First-principles data

reduced-density amorphous InGaZnO4 (ρ = 4.75 g cm⁻³), O atom (of a hydroxyl; neighbours Zn at 2.00 Å (which has 4 O), In at 2.33 Å (5 O), In at 2.48 Å (4 O); H at 0.971 Å; 0.97 Å from the defect) at interstitial H (charge -1; as a hydroxyl; nearest metals Zn at 2.5 Å, In at 2.8 Å, Ga at 2.9 Å, In at 2.9 Å and Ga at 3.5 Å) / HSE06 ΔSCF on r²SCAN geometries (remark: a learned potential made the glass; it may ionize in a larger cell; metals trap two of the electrons, and in HSE06 such forms are almost never as stable as charge +1; includes a lasting rearrangement of the glass; without the cell's charged background, about 0.2 eV higher per unit of positive charge) / O 1s core-level shift (CLS) from the mean O binding energy in the pristine film: 0.75 eV
monoclinic Ga2O3, C atom occupying an O lattice site, charge +4, on the O site with 3 Ga at 1.84 to 1.94 Å, atom: O with 1 C at 1.28 Å and 1 Ga at 2.17 Å, 1.3 Å from the defect / HSE06 ΔSCF on r²SCAN geometries (remark: such values missed their lab check) / O 1s binding energy shift with respect to the corresponding site in the pristine bulk: 3.16 eV / ΔEB(O 1s) relative to the perfect-crystal O site average: 3.26 eV
amorphous In-Ga-Zn oxide (In:Ga:Zn = 1:2:1), O atom (neighbours Ga at 1.89 Å (which has 4 O), Ga at 1.91 Å (5 O), Zn at 2.14 Å (4 O), In at 2.29 Å (6 O)), defect-free, quenched sample 3 / HSE06 ΔSCF on r²SCAN geometries (remark: not checked against measurements; a learned potential made the glass) / O 1s core-level shift (CLS) from the mean O binding energy in the pristine film: 0.63 eV
bare cubic TaN(100), distorted, O atom (bonded to Mo, and to Ta of the surface; one of 2 alike) of intact adsorbed MoO2Cl2, coverage 0.65 per nm² / PBEsol ΔSCF on r²SCAN+rVV10 geometries (remark: not checked against measurements; the thin slab distorts; the surface is metastable, as it has a lower form; the slab is probably too thin, so it may be 0.4 eV off) / O 1s binding energy shift relative to O bonded to Mo in gas-phase MoO2Cl2 (work function of the adsorbate-free surface added): -4.69 eV
Cu2O in Pn-3m, interstitial H, charge +1, atom: O with 1 H at 0.99 Å and 3 Cu at 1.89 to 1.90 Å, 1.0 Å from the defect / r²SCAN ΔSCF (remark: such values missed their lab check; r2SCAN's shift here is over 100% off that measured for like bonds) / EB(O 1s) − EB(O 1s, perfect crystal): 1.96 eV / O 1s BE shift due to initial-state effects, relative to the perfect lattice: 1.33 eV / final-state term of the O 1s CLS (referenced to the defect-free bulk): 0.63 eV
uncovered (0001) face of ruthenium, O atom (in CH2O; bonded to C, and to 2 Ru of the surface) of the adsorbed product of the step OMe* → H2C=O* + H* (earlier: OMe is adsorbed alone), coverage = 0.99/nm2 / PBEsol ΔSCF on r²SCAN+rVV10 geometries (remark: not checked against measurements; the product may have lower forms) / core-level O 1s binding-energy shift (relative to O bonded to H and C in gaseous MeOH, after adding the adsorbate-free surface's work function): -3.12 eV
a-HfO2 between two TiN(001) contacts (5.2 extra O/nm²), O atom (bonded to 1 Ti at 1.80 Å and 2 Hf at 2.08 to 2.21 Å; bonded to the added Ti; 3.9 Å into the amorphous HfO2 from the electrode's outer plane) at Ti on Hf's site (2.6 Å into the amorphous HfO2 from the electrode's outer plane) in a stack / r²SCAN ΔSCF (remark: atoms' shifts narrowly missed their lab check; one small model of the interface; the stack has a lower, rebuilt form) / O 1s BE shift vs. the same atom without the defect: 0.06 eV
non-crystalline In–Ga–Zn oxide with [In]:[Ga]:[Zn] = 3:1:1, O atom (of a hydroxyl; neighbours In at 2.14 Å (which has 4 O), In at 2.25 Å (6 O), In at 2.40 Å (6 O); H at 0.990 Å; 0.99 Å from the defect) at interstitial H (charge +1; as a hydroxyl; nearest metals In at 2.6 Å, In at 2.7 Å, In at 2.8 Å, Ga at 2.8 Å and In at 3.0 Å) / r²SCAN ΔSCF (remark: a learned potential made the glass; without the cell's charged background, about 0.2 eV higher per unit of positive charge) / O 1s core-level shift (CLS) from the mean O binding energy in the pristine film: 1.72 eV